DFT results

Crystal  Space group  Case  Theory  Remark  Mean interatomic distance between platinum and its 12 nearest neighbouring atoms [Å]  Mean interatomic distance between nickel and its 12 nearest neighbouring atoms [Å]
V-Fe-Ni-Pt compound VFe2NiPt  P2/m, monoclinic  1:1 superlattice  PBEsol  doubtful  2.610  2.550